C_2O≡Si• near the interface of SiO2 on 3C-SiC(001), 0.7 Å into the 3C-SiC from interface 1 / TASK (remark: one site in one model; shallow levels aren't counted) / stable charge with the Fermi level at the VBM of 3C-SiC: 1 e / stable charge with the Fermi level at the CBM of 3C-SiC: 0.00 e